When V2CAs2 (C2/m) is calculated with PBEsol+DMFT, the largest persistent d-electron local moment in the paramagnet is 0.163 μ_B, the max. instantaneous d moment is 1.796 μ_B and the quasiparticle mass renormalization is 1.160.

We ran TASK on B4CO4 (I-4) and found that its calculated band gap is 6.95 eV.

When LaCoH6 (R-3m) is calculated with r2SCAN, the static k value is 25.3.

When Sc2MoAlGa2 (C2/m) is calculated with PBEsol, the E_f is -0.48 eV/atom.